First-principles data

Calculations on an atomically thin sheet of Mo3 S1 Se5 (biaxially strained in plane by +0.75%) with r2SCAN+rVV10 (remark: doubtful) yield a conduction band minimum below the vacuum level of 4.28 eV.
With DFT-r2SCAN, we obtain for a sheet of GeBi2Te4 a conduction band minimum below the vacuum level of 4.13 eV.
With DFT-PBE, we obtain for an atomically thin sheet of stannous oxide (SnO) (biaxially strained in plane by +2.4%) a conduction band minimum below the vacuum level of 2.50 eV.
With DFT-PBE, we obtain for an atomically thin sheet of Br4 Cd1 Hg1 (+3.2% in-plane uniaxial strain perpendicular to the shortest lattice vector) a conduction band minimum below the vacuum level of 4.94 eV.
With revPBE+D3, we obtain for a sheet of BiInSe2Te (+1% biaxial strain in its plane) (remark: doubtful) a conduction band minimum below the vacuum level of 4.79 eV.
With DFT (LDA), we obtain for an atomically thin sheet of Bi1 Sb2 Sc1 Te6 (biaxially strained in plane by +1.5%) (remark: doubtful) a conduction band minimum below the vacuum level of 4.38 eV.
Calculations on a sheet of MoSSe (+1.5% biaxial strain in its plane) with DFT-r2SCAN (remark: doubtful) yield a conduction band minimum below the vacuum level of 4.26 eV.
Calculations on an atomically thin sheet of Ge2 In2 S5 with WC yield a conduction band minimum below the vacuum level of 5.26 eV.
Calculations on an atomically thin sheet of gallium(II) selenide (GaSe) with DFT-PBEsol yield a conduction band minimum below the vacuum level of 3.91 eV.
Calculations on an atomically thin sheet of As1 P1 Se2 Te1 (+1.5% in-plane uniaxial strain perpendicular to the shortest lattice vector) with DFT-PBE (remark: doubtful) yield a conduction band minimum below the vacuum level of 4.63 eV.
Calculations on an atomically thin sheet of In1 Sb1 Se1 Te2 (at the lattice parameters of BiSbSeTe2) with DFT-HSE06 (remark: doubtful) yield a conduction band minimum below the vacuum level of 4.23 eV.
Calculations on an atomically thin sheet of As1 Hg3 I1 Se4 (biaxially strained in plane by +2%) with HSE06@PBE (remark: doubtful) yield a conduction band minimum below the vacuum level of 3.64 eV.